Simulation summary

| Crystal | Space group | Theory | Remark | Result |
|---|---|---|---|---|
| rhombohedral SbNiF₆ | R3̄, No. 148 | WC | doubtful: it relaxed to a cell whose proportions differ from the given one's by over 8% | density of states within about 0.2 eV of the Fermi level 0.681 states/eV per atom; spin polarisation near the Fermi level -91.97 %; largest spin moment on one atom 1.351 μB |
| orthorhombic La₃Pd₄Zn₄ | Immm, No. 71 | r2SCAN meta-GGA | - | energy of formation -0.72 eV per atom |